Computed values

Fe8Sn2B3 (Pmmn) by r2SCAN meta-GGA (remark: metallic, and in good metals electrons carry most of the heat) => ratio of bulk to shear moduli (K/G) 1.93, longitudinal elastic wave velocity (v_l) 5.71 km s⁻¹, transverse sound velocity 3.16 km s⁻¹, v_m 3.52 km s⁻¹, Debye temperature (Θ_D) 463 K, κ_min 1.3 W/(m K)
monoclinic Cr3CoAs4 (P2/m) by r2SCAN meta-GGA (remark: metallic, and in good metals electrons carry most of the heat) => ratio of bulk to shear moduli (K/G) 1.78, longitudinal elastic wave velocity (v_l) 5.37 km s⁻¹, transverse sound velocity 3.05 km s⁻¹, v_m 3.39 km s⁻¹, Debye temperature (Θ_D) 401 K, κ_min 1.0 W/(m K)
orthorhombic Pd3Bi (Pmma) by r2SCAN meta-GGA (remark: metallic, and in good metals electrons carry most of the heat) => ratio of bulk to shear moduli (K/G) 4.56, longitudinal elastic wave velocity (v_l) 3.75 km s⁻¹, transverse sound velocity 1.54 km s⁻¹, v_m 1.75 km s⁻¹, Debye temperature (Θ_D) 201 K, κ_min 0.57 W/(m K)
rhombohedral Ba3Dy4O9 (R32) by r2SCAN meta-GGA => ratio of bulk to shear moduli (K/G) 2.20, longitudinal elastic wave velocity (v_l) 4.97 km s⁻¹, transverse sound velocity 2.64 km s⁻¹, v_m 2.95 km s⁻¹, Debye temperature (Θ_D) 342 K, κ_min 0.86 W/(m K)
orthorhombic Y3BS6 (Cmc2_1) by r2SCAN meta-GGA => ratio of bulk to shear moduli (K/G) 2.19, longitudinal elastic wave velocity (v_l) 5.61 km s⁻¹, transverse sound velocity 2.99 km s⁻¹, v_m 3.34 km s⁻¹, Debye temperature (Θ_D) 358 K, κ_min 0.83 W/(m K)
rhombohedral CoFe3Cr2(PO4)6 (R3) by r2SCAN+U => ratio of bulk to shear moduli (K/G) 2.59, longitudinal elastic wave velocity (v_l) 8.20 km s⁻¹, transverse sound velocity 4.14 km s⁻¹, v_m 4.64 km s⁻¹, Debye temperature (Θ_D) 609 K, κ_min 1.8 W/(m K)
Sr5Ag2Bi5 (C2/m) by r2SCAN+rVV10 (remark: metallic, and in good metals electrons carry most of the heat) => ratio of bulk to shear moduli (K/G) 1.89, longitudinal elastic wave velocity (v_l) 3.01 km s⁻¹, transverse sound velocity 1.68 km s⁻¹, v_m 1.87 km s⁻¹, Debye temperature (Θ_D) 173 K, κ_min 0.35 W/(m K)
KHo2CuSe4 (Cmcm) by r2SCAN+rVV10 => ratio of bulk to shear moduli (K/G) 1.76, longitudinal elastic wave velocity (v_l) 3.87 km s⁻¹, transverse sound velocity 2.20 km s⁻¹, v_m 2.44 km s⁻¹, Debye temperature (Θ_D) 250 K, κ_min 0.54 W/(m K)
monoclinic CsCd(SCN)3 (P2_1/c) by r2SCAN meta-GGA => ratio of bulk to shear moduli (K/G) 1.83, longitudinal elastic wave velocity (v_l) 2.71 km s⁻¹, transverse sound velocity 1.53 km s⁻¹, v_m 1.70 km s⁻¹, Debye temperature (Θ_D) 179 K, κ_min 0.40 W/(m K)
Li2(OH)I (Pnma) by r2SCAN meta-GGA => ratio of bulk to shear moduli (K/G) 2.24, longitudinal elastic wave velocity (v_l) 3.12 km s⁻¹, transverse sound velocity 1.65 km s⁻¹, v_m 1.85 km s⁻¹, Debye temperature (Θ_D) 205 K, κ_min 0.50 W/(m K)
orthorhombic SrCaCuGeSi2 (Fmmm) by r2SCAN meta-GGA (remark: metallic, and in good metals electrons carry most of the heat) => ratio of bulk to shear moduli (K/G) 1.29, longitudinal elastic wave velocity (v_l) 5.79 km s⁻¹, transverse sound velocity 3.57 km s⁻¹, v_m 3.94 km s⁻¹, Debye temperature (Θ_D) 420 K, κ_min 0.92 W/(m K)
monoclinic Ti3Zn4Al2 (C2/m) by r2SCAN meta-GGA (remark: metallic, and in good metals electrons carry most of the heat) => ratio of bulk to shear moduli (K/G) 1.35, longitudinal elastic wave velocity (v_l) 6.51 km s⁻¹, transverse sound velocity 3.97 km s⁻¹, v_m 4.39 km s⁻¹, Debye temperature (Θ_D) 527 K, κ_min 1.3 W/(m K)
orthorhombic La3Cu2Al3 (Cmcm) by r2SCAN meta-GGA (remark: metallic, and in good metals electrons carry most of the heat) => ratio of bulk to shear moduli (K/G) 1.81, longitudinal elastic wave velocity (v_l) 3.86 km s⁻¹, transverse sound velocity 2.17 km s⁻¹, v_m 2.42 km s⁻¹, Debye temperature (Θ_D) 253 K, κ_min 0.56 W/(m K)
tetragonal Ni7ZnAs2 (I4/mmm) by r2SCAN meta-GGA (remark: metallic, and in good metals electrons carry most of the heat) => ratio of bulk to shear moduli (K/G) 2.92, longitudinal elastic wave velocity (v_l) 5.54 km s⁻¹, transverse sound velocity 2.69 km s⁻¹, v_m 3.02 km s⁻¹, Debye temperature (Θ_D) 390 K, κ_min 1.1 W/(m K)
HfRh6As4 (P-6m2) by r2SCAN meta-GGA (remark: metallic, and in good metals electrons carry most of the heat) => ratio of bulk to shear moduli (K/G) 3.84, longitudinal elastic wave velocity (v_l) 4.96 km s⁻¹, transverse sound velocity 2.18 km s⁻¹, v_m 2.46 km s⁻¹, Debye temperature (Θ_D) 295 K, κ_min 0.84 W/(m K)
LaZrPd2 (P4/mmm) by r2SCAN meta-GGA (remark: metallic, and in good metals electrons carry most of the heat) => ratio of bulk to shear moduli (K/G) 3.84, longitudinal elastic wave velocity (v_l) 3.95 km s⁻¹, transverse sound velocity 1.74 km s⁻¹, v_m 1.96 km s⁻¹, Debye temperature (Θ_D) 210 K, κ_min 0.53 W/(m K)
tetragonal Sc2VGaC (P4/mmm) by r2SCAN meta-GGA (remark: metallic, and in good metals electrons carry most of the heat) => ratio of bulk to shear moduli (K/G) 1.30, longitudinal elastic wave velocity (v_l) 7.24 km s⁻¹, transverse sound velocity 4.46 km s⁻¹, v_m 4.92 km s⁻¹, Debye temperature (Θ_D) 579 K, κ_min 1.4 W/(m K)
tetragonal LaTiNbIr2 (I-4m2) by r2SCAN meta-GGA (remark: metallic, and in good metals electrons carry most of the heat) => ratio of bulk to shear moduli (K/G) 3.25, longitudinal elastic wave velocity (v_l) 4.48 km s⁻¹, transverse sound velocity 2.09 km s⁻¹, v_m 2.35 km s⁻¹, Debye temperature (Θ_D) 255 K, κ_min 0.64 W/(m K)
monoclinic BiCo2BP2O10 (P2_1/m) by r2SCAN+U => ratio of bulk to shear moduli (K/G) 2.01, longitudinal elastic wave velocity (v_l) 6.04 km s⁻¹, transverse sound velocity 3.31 km s⁻¹, v_m 3.69 km s⁻¹, Debye temperature (Θ_D) 494 K, κ_min 1.4 W/(m K)
trigonal Mn6C2N (P-31m) by r2SCAN meta-GGA (remark: metallic, and in good metals electrons carry most of the heat) => ratio of bulk to shear moduli (K/G) 1.86, longitudinal elastic wave velocity (v_l) 6.74 km s⁻¹, transverse sound velocity 3.77 km s⁻¹, v_m 4.20 km s⁻¹, Debye temperature (Θ_D) 576 K, κ_min 1.7 W/(m K)
monoclinic Nd2AlGe6 (C2/m) by r2SCAN meta-GGA (remark: metallic, and in good metals electrons carry most of the heat) => ratio of bulk to shear moduli (K/G) 1.73, longitudinal elastic wave velocity (v_l) 4.63 km s⁻¹, transverse sound velocity 2.65 km s⁻¹, v_m 2.94 km s⁻¹, Debye temperature (Θ_D) 317 K, κ_min 0.72 W/(m K)
hexagonal C9H9BN6O3 (P6_3/m) by r2SCAN+rVV10 => ratio of bulk to shear moduli (K/G) 3.37, longitudinal elastic wave velocity (v_l) 3.82 km s⁻¹, transverse sound velocity 1.76 km s⁻¹, v_m 1.98 km s⁻¹, Debye temperature (Θ_D) 279 K, κ_min 0.91 W/(m K)
ReO3F (P2/c) by r2SCAN+rVV10 => ratio of bulk to shear moduli (K/G) 1.64, longitudinal elastic wave velocity (v_l) 2.48 km s⁻¹, transverse sound velocity 1.44 km s⁻¹, v_m 1.60 km s⁻¹, Debye temperature (Θ_D) 200 K, κ_min 0.53 W/(m K)
Ca7Ag3N2 (Cmmm) by r2SCAN meta-GGA (remark: metallic, and in good metals electrons carry most of the heat) => ratio of bulk to shear moduli (K/G) 2.09, longitudinal elastic wave velocity (v_l) 4.51 km s⁻¹, transverse sound velocity 2.44 km s⁻¹, v_m 2.72 km s⁻¹, Debye temperature (Θ_D) 283 K, κ_min 0.64 W/(m K)
orthorhombic Ta6WFe5 (Cmmm) by r2SCAN meta-GGA (remark: metallic, and in good metals electrons carry most of the heat) => ratio of bulk to shear moduli (K/G) 2.32, longitudinal elastic wave velocity (v_l) 4.71 km s⁻¹, transverse sound velocity 2.46 km s⁻¹, v_m 2.75 km s⁻¹, Debye temperature (Θ_D) 334 K, κ_min 0.89 W/(m K)
Hf3NbC4 (R-3m) by r2SCAN meta-GGA (remark: metallic, and in good metals electrons carry most of the heat) => ratio of bulk to shear moduli (K/G) 1.27, longitudinal elastic wave velocity (v_l) 6.82 km s⁻¹, transverse sound velocity 4.22 km s⁻¹, v_m 4.65 km s⁻¹, Debye temperature (Θ_D) 603 K, κ_min 1.6 W/(m K)
triclinic SrCuF6 (P-1) by r2SCAN meta-GGA => ratio of bulk to shear moduli (K/G) 2.28, longitudinal elastic wave velocity (v_l) 4.29 km s⁻¹, transverse sound velocity 2.26 km s⁻¹, v_m 2.52 km s⁻¹, Debye temperature (Θ_D) 327 K, κ_min 0.93 W/(m K)
tetragonal Sr2MnRuO6 (I4/m) by r2SCAN+U => ratio of bulk to shear moduli (K/G) 2.02, longitudinal elastic wave velocity (v_l) 6.64 km s⁻¹, transverse sound velocity 3.63 km s⁻¹, v_m 4.04 km s⁻¹, Debye temperature (Θ_D) 526 K, κ_min 1.5 W/(m K)
La2Ru3Si (R-3m) by r2SCAN meta-GGA (remark: metallic, and in good metals electrons carry most of the heat) => ratio of bulk to shear moduli (K/G) 3.75, longitudinal elastic wave velocity (v_l) 4.55 km s⁻¹, transverse sound velocity 2.02 km s⁻¹, v_m 2.28 km s⁻¹, Debye temperature (Θ_D) 257 K, κ_min 0.68 W/(m K)
hexagonal Rb3W2Cl9 (P6_3/mmc) by r2SCAN+U+rVV10 => ratio of bulk to shear moduli (K/G) 2.16, longitudinal elastic wave velocity (v_l) 2.67 km s⁻¹, transverse sound velocity 1.43 km s⁻¹, v_m 1.59 km s⁻¹, Debye temperature (Θ_D) 158 K, κ_min 0.34 W/(m K)
monoclinic Sc2TaWC4 (P2/m) by r2SCAN meta-GGA (remark: metallic, and in good metals electrons carry most of the heat) => ratio of bulk to shear moduli (K/G) 1.30, longitudinal elastic wave velocity (v_l) 7.55 km s⁻¹, transverse sound velocity 4.65 km s⁻¹, v_m 5.13 km s⁻¹, Debye temperature (Θ_D) 679 K, κ_min 1.9 W/(m K)
hexagonal ScMgGa (P6_3/mmc) by r2SCAN meta-GGA (remark: metallic, and in good metals electrons carry most of the heat) => ratio of bulk to shear moduli (K/G) 1.37, longitudinal elastic wave velocity (v_l) 5.91 km s⁻¹, transverse sound velocity 3.60 km s⁻¹, v_m 3.97 km s⁻¹, Debye temperature (Θ_D) 439 K, κ_min 1.0 W/(m K)